Simulation summary

[DFT (PBEsol)] SnHf2SiO8 (I-4m2): bulk modulus = 208 GPa
[Tersoff (force field)] Si: bulk modulus = 99 GPa; vs measured: bulk modulus 97.88 GPa (diamond)
[PET-OMAD-S (machine-learned potential)] Sn2In2Au (I4/mmm): bulk modulus = 54 GPa
[MACE-MPA-0 (machine-learned potential)] CdZnSn2O6 (R3), R3 order with 54% unlike pairs: bulk modulus = 119 GPa
[DFT (PBEsol)] GaP: bulk modulus = 85 GPa; vs measured: bulk modulus 89 GPa (cubic)
[DFT (PBEsol)] HfSrS3 (P3m1): bulk modulus = 70 GPa
[rev-vdW-DF2] K3BaSe2I (P4/mmm): bulk modulus = 19 GPa
[Stillinger-Weber (force field)] ZnCd3Se4 (P-43m): bulk modulus = 57 GPa
[PET-MAD-S 1.6 (machine-learned potential)] TiNb5W2C4 (Pm): bulk modulus = 227 GPa
[PBEsol+D3(BJ)] GaAs (P63mc), using the InAs cell parameters: bulk modulus = 25 GPa; vs measured: unstrained GaAs (phase not stated): bulk modulus 75.5 GPa (298 K, cubic, from single-crystal elastic constants)
[MACE-MPA-0 (machine-learned potential)] AlHf2C MAX phase: bulk modulus = 146 GPa
[MACE-MPA-0 (machine-learned potential)] Ga5N2P2As (I-4m2): bulk modulus = 77 GPa